DFT results

According to HSE06, O6Pd2Sr3 (space group C2/c) has a theoretical smallest direct band-gap energy E_g,dir of 3.20 eV and a theoretical band gap including spin-orbit coupling of 3.19 eV.